formula  case  functional  energy in LDA above the lower structure in its try's report [meV per atom]
β′-AuZn  compare: structure  LDA against the same structure relaxed again  11